Calculated properties

Ca₂Mg₃Ag (P6₃/mmc, #194) was studied in r²SCAN, where its Drude plasma energy ħΩ_p equals 4.43 eV, its √⟨v_F²⟩ equals 5.24 ×10⁵ m/s, its product of electrical resistivity ρ and carrier mean free path λ equals 14.7 ×10⁻¹⁶ Ω m², its minimum plasma frequency equals 4.39 eV, its ħω_p (max) equals 4.45 eV and its resistivity–mean free path product along the best axis equals 14.1 ×10⁻¹⁶ Ω m².
SrMg4Si2 (P42/mnm) was studied in r²SCAN, where its Sr-4d N(EF) per eV per Sr atom equals 0.56 and its Si-3p N(EF) per eV per Si atom equals 0.26.
CsCaBi (P4/nmm, #129) was studied in r2SCAN+rVV10, where its energy separation between the two highest valence bands equals 0.00 eV.
Ba₃InZr₂O₉ (P3̄m1, #164) was studied in r²SCAN, where its Ba 5p orbital occupancy per atom equals 5.9, its occupied Ba 5p band center relative to the Fermi level equals -10.53 eV, its In 5s orbital occupancy per atom equals 0.5, its occupied In 5s band center relative to the Fermi level equals -4.73 eV, its In 5p orbital occupancy per atom equals 0.7 and its occupied In 5p band center relative to the Fermi level equals -2.85 eV.
Tl₄PaNp₃O₁₂ (R3̄, #148) was studied in r2SCAN+U, where its avg. Bader charge (Tl) equals 0.75 e, its avg. Bader charge (Pa) equals 2.97 e, its avg. Bader charge (Np) equals 2.71 e and its avg. Bader charge (O) equals -1.18 e.
Within r²SCAN, Ti₅WCo₄ (P4/mmm, #123) is found to have a G-modulus of 77.8 GPa, a Young's modulus (Y) of 202 GPa, a Poisson ratio of 0.30, a crystallographic density Dx of 7.87 g/cm^3, a bulk modulus under hydrostatic loading of 166 GPa and a universal anisotropy index A^U of 0.06.
Sr₂SeBr₂ (R3̄m, #166) was studied in r2SCAN+rVV10, where its E above hull equals 41 meV per atom, its crystal binding energy relative to isolated atoms equals 4.28 eV/atom and its crystallographic density Dx equals 4.05 g/cm^3.
Mg6CoMnO8 (P4/mmm) was studied in HSE, where its highest Mn on-site moment magnitude within atom-centered spheres equals 4.15 μB and its highest Co on-site moment magnitude within atom-centered spheres equals 2.57 μB.
Fr₄Ag₃F₁₀ (I4/mmm, #139) was studied in r²SCAN, where its shortest Ag–F bond length equals 2.13 angstrom and its shortest Fr–F bond length equals 3.10 angstrom.
RaNbF₆ (C2/m, #12) was studied in r²SCAN, where its electron effective mass equals 11.00 m_0.
Within r²SCAN, bcc As is found to have an As-4s N(EF) per eV per As atom of 0.035 and an As-4p N(EF) per eV per As atom of 0.46.
Nd₂Ni₂Cd (P4/mbm, #127) was studied in r²SCAN, where its unscreened Drude plasma energy equals 3.47 eV, its minimum Drude plasma frequency over polarization directions equals 3.32 eV, its lowest plasmon energy equals 9.43 eV, its −Re(ε)/Im(ε) at a wavelength of 633 nm equals 0.23, its solar-weighted absorptance of an optically thick sample equals 36 % and its luminous transmittance T_lum for a 10 nm thin film equals 22 %.
Within r2SCAN+rVV10, Y5Ge2Sb2 (Cmce) is found to have a size of the Sb NMR quadrupolar coupling CQ of 54.0 MHz and a highest nuclear quadrupole resonance frequency of antimony of 15.2 MHz.
LaAs₂ (P2₁/c, #14) was studied in r2SCAN+rVV10 shifted to the HSE06 gap, where its real part of the refractive index at 589 nm with the electric field 31° off the a axis equals 4.11, its refractive index at 589 nm at 47° to the c axis equals 4.44 and its refractive index for 589 nm light polarised parallel to the b-axis equals 4.70.
CaHf(AsO4)2 (C2/m) was studied in r²SCAN, where its calculated min. direct gap equals 4.22 eV and its bandgap calculated with spin–orbit coupling (SOC) equals 4.17 eV.
ZrNiPt₂ (I4/mmm, #139) was studied in r²SCAN, where its imaginary dielectric function ε2 (interband only) at 3 eV equals 26 and its imaginary dielectric function ε2 (interband only) at 5 eV equals 9.8.
Within r²SCAN, PdRhTeO6 (P-31c) is found to have a main component Vzz of the EFG tensor at Rh of -5.35 ×10²¹ V/m², an electric field gradient asymmetry η at the rhodium nucleus of 0.29, a main component Vzz of the EFG tensor at Te of 6.14 ×10²¹ V/m², an electric field gradient asymmetry η at the tellurium nucleus of 0.72, a main component Vzz of the EFG tensor at O of -14.6 ×10²¹ V/m² and an electric field gradient asymmetry η at the oxygen nucleus of 0.42.
Within r²SCAN, double perovskite LiBa₂IO₆ is found to have a formation energy from the elements of -2.02 eV/atom.
FeCo₄ (I4/m, #87) was studied in r²SCAN, where its ρ × λ (worst axis) equals 7.11 ×10⁻¹⁶ Ω m² and its degree of transport spin polarisation equals 62 %.
Within r²SCAN, HfFeAs (P4/nmm, #129) is found to have a Drude plasma energy ħΩ_p of 2.37 eV, a √⟨v_F²⟩ of 3.29 ×10⁵ m/s, a product of electrical resistivity ρ and carrier mean free path λ of 30.4 ×10⁻¹⁶ Ω m², a minimum plasma frequency of 2.14 eV, a ħω_p (max) of 2.48 eV and a resistivity–mean free path product along the best axis of 28.1 ×10⁻¹⁶ Ω m².
Fe₃RhPt₂ (P4/mmm, #123) was studied in r²SCAN, where its modulus of the Fe atomic spin moment with SO coupling equals 3.31 μB.
SrMn₂F₆ (P3̄1m, #162) was studied in r2SCAN+U, where its saturation magnetization equals 0.85 T.
Within r2SCAN+U+rVV10 shifted to the HSE06 gap, Mg2NiI6 (P-31m) is found to have a refractive index at 589 nm (E ⊥ c) of 2.25 and a refractive index at 589 nm for light polarized along c of 2.18.
Sc₃TiP₄ (Cmmm, #65) was studied in r²SCAN, where its CIELAB lightness L* equals 71, its CIELAB a* equals -3, its b* equals 1 and its colour coordinate C* (CIELAB) equals 3.